According to r2SCAN + SOC + Boltzmann transport with a constant relaxation time, YCuP2 (P4/nmm) (r2SCAN structure) (remark: the same calculation in r2SCAN missed its lab check on Hall coefficients for a constant mean free path; the mean Hall coefficient's sign depends on the scattering that is assumed; so anisotropic that a polycrystal's value can lie far from the mean; numerically unsure, as it hardly conducts in one direction) has an ordinary weak-field Hall coefficient at 295 K (negative if electron-like) (field along a) of -5.81 ×10⁻¹⁰ m³/C, an ordinary weak-field Hall coefficient at 295 K (negative if electron-like) (field along c) of 0.730 ×10⁻¹⁰ m³/C and an ordinary weak-field Hall coefficient at 295 K (negative if electron-like) (averaged over directions) of -3.63 ×10⁻¹⁰ m³/C.
According to HSE06 + Boltzmann transport with a constant mean free path, MnP-type palladium monogermanide (Pnma) (r2SCAN-relaxed structure, b < a < c) (remark: the same calculation in r2SCAN missed its lab check; a component's sign depends on the scattering that is assumed) has an ordinary weak-field Hall coefficient at 295 K (negative if electron-like) (field along a) of -0.552 ×10⁻¹⁰ m³/C, an ordinary weak-field Hall coefficient at 295 K (negative if electron-like) (field along b) of -3.14 ×10⁻¹⁰ m³/C, an ordinary weak-field Hall coefficient at 295 K (negative if electron-like) (field along c) of -0.117 ×10⁻¹⁰ m³/C and an ordinary weak-field Hall coefficient at 295 K (negative if electron-like) (averaged over directions) of -1.27 ×10⁻¹⁰ m³/C.
According to LAK + Boltzmann transport with a constant mean free path, RuTaSi (Ima2) (r2SCAN-relaxed structure, c < a < b) (remark: the same calculation in r2SCAN missed its lab check; so anisotropic that a polycrystal's value can lie far from the mean) has an ordinary weak-field Hall coefficient at 295 K (negative if electron-like) (field along a) of -15.9 ×10⁻¹⁰ m³/C, an ordinary weak-field Hall coefficient at 295 K (negative if electron-like) (field along b) of -6.35 ×10⁻¹⁰ m³/C, an ordinary weak-field Hall coefficient at 295 K (negative if electron-like) (field along c) of -4.08 ×10⁻¹⁰ m³/C and an ordinary weak-field Hall coefficient at 295 K (negative if electron-like) (averaged over directions) of -8.78 ×10⁻¹⁰ m³/C.
At the r2SCAN + Boltzmann transport with electron-phonon scattering level, TiAl3-type Pd3Ta (remark: this method missed its lab check on Hall coefficients for a constant mean free path) shows an ordinary weak-field Hall coefficient at 295 K (negative if electron-like) (field along a) of 4.09 ×10⁻¹⁰ m³/C, an ordinary weak-field Hall coefficient at 295 K (negative if electron-like) (field along c) of 3.33 ×10⁻¹⁰ m³/C, an ordinary weak-field Hall coefficient at 295 K (negative if electron-like) (averaged over directions) of 3.83 ×10⁻¹⁰ m³/C and a phonon-limited Hall mobility at 295 K (from the means over directions) of 39 cm²/(V s).
At the r2SCAN + SOC + Boltzmann transport with a constant relaxation time level, Rh2SrP2 (I4/mmm) (r2SCAN-optimized geometry) (remark: the same calculation in r2SCAN missed its lab check on Hall coefficients for a constant mean free path; the mean Hall coefficient's sign depends on the scattering that is assumed) shows an ordinary weak-field Hall coefficient at 295 K (negative if electron-like) (field along a) of 0.692 ×10⁻¹⁰ m³/C, an ordinary weak-field Hall coefficient at 295 K (negative if electron-like) (field along c) of 0.092 ×10⁻¹⁰ m³/C and an ordinary weak-field Hall coefficient at 295 K (negative if electron-like) (averaged over directions) of 0.492 ×10⁻¹⁰ m³/C.
At the r2SCAN + SOC + Boltzmann transport with a constant relaxation time level, BaGe3 (P6_3/mmc) (r2SCAN-optimized geometry) (remark: the same calculation in r2SCAN missed its lab check on Hall coefficients for a constant mean free path; so anisotropic that a polycrystal's value can lie far from the mean) shows an ordinary weak-field Hall coefficient at 295 K (negative if electron-like) (field along a) of -0.806 ×10⁻¹⁰ m³/C, an ordinary weak-field Hall coefficient at 295 K (negative if electron-like) (field along c) of -22.8 ×10⁻¹⁰ m³/C and an ordinary weak-field Hall coefficient at 295 K (negative if electron-like) (averaged over directions) of -8.15 ×10⁻¹⁰ m³/C.
According to PBEsol + Boltzmann transport with a constant mean free path, Ir3Ge7 (Im-3m) (r2SCAN structure) (remark: the same calculation in r2SCAN missed its lab check) has an ordinary weak-field Hall coefficient at 295 K (negative if electron-like) of 64.7 ×10⁻¹⁰ m³/C.
According to r2SCAN + Boltzmann transport with a constant mean free path, Ba3Rh4Ge16 (I4/mmm) (r2SCAN structure) (remark: this method missed its lab check; the bands' parts of the mean Hall coefficient nearly cancel, so unequal scattering could change even its sign) has an ordinary weak-field Hall coefficient at 295 K (negative if electron-like) (field along a) of 1.22 ×10⁻¹⁰ m³/C, an ordinary weak-field Hall coefficient at 295 K (negative if electron-like) (field along c) of 1.01 ×10⁻¹⁰ m³/C and an ordinary weak-field Hall coefficient at 295 K (negative if electron-like) (averaged over directions) of 1.15 ×10⁻¹⁰ m³/C.
According to r2SCAN + Boltzmann transport with a constant mean free path, AuLaGe (P6_3mc) (r2SCAN-optimized geometry) (remark: this method missed its lab check; the mean Hall coefficient's sign depends on the scattering that is assumed; the bands' parts of the mean Hall coefficient nearly cancel, so unequal scattering could change even its sign; so anisotropic that a polycrystal's value can lie far from the mean) has an ordinary weak-field Hall coefficient at 295 K (negative if electron-like) (field along a) of -14.8 ×10⁻¹⁰ m³/C, an ordinary weak-field Hall coefficient at 295 K (negative if electron-like) (field along c) of -2.28 ×10⁻¹⁰ m³/C and an ordinary weak-field Hall coefficient at 295 K (negative if electron-like) (averaged over directions) of -10.6 ×10⁻¹⁰ m³/C.
At the r2SCAN + SOC + Boltzmann transport with a constant relaxation time level, Bi4I (C2/m) (r2SCAN-relaxed structure, b < c < a) (remark: the same calculation in r2SCAN missed its lab check on Hall coefficients for a constant mean free path; without dispersion, so weakly bound layers or chains may lie too far apart; the mean Hall coefficient's sign depends on the scattering that is assumed; so anisotropic that a polycrystal's value can lie far from the mean) shows an ordinary weak-field Hall coefficient at 295 K (negative if electron-like) (averaged over directions) of 18.3 ×10⁻¹⁰ m³/C.
At the HSE06 + Boltzmann transport with a constant mean free path level, D022 HfAl3 (r2SCAN-optimized geometry) (remark: the same calculation in r2SCAN missed its lab check; a component's sign depends on the scattering that is assumed) shows an ordinary weak-field Hall coefficient at 295 K (negative if electron-like) (field along a) of 2.26 ×10⁻¹⁰ m³/C, an ordinary weak-field Hall coefficient at 295 K (negative if electron-like) (field along c) of 2.62 ×10⁻¹⁰ m³/C and an ordinary weak-field Hall coefficient at 295 K (negative if electron-like) (averaged over directions) of 2.38 ×10⁻¹⁰ m³/C.
According to LAK + Boltzmann transport with a constant relaxation time, D019 CdMg3 (r2SCAN-optimized geometry) (remark: the same calculation in r2SCAN missed its lab check on Hall coefficients for a constant mean free path) has an ordinary weak-field Hall coefficient at 295 K (negative if electron-like) (field along a) of 2.35 ×10⁻¹⁰ m³/C, an ordinary weak-field Hall coefficient at 295 K (negative if electron-like) (field along c) of 1.21 ×10⁻¹⁰ m³/C and an ordinary weak-field Hall coefficient at 295 K (negative if electron-like) (averaged over directions) of 1.97 ×10⁻¹⁰ m³/C.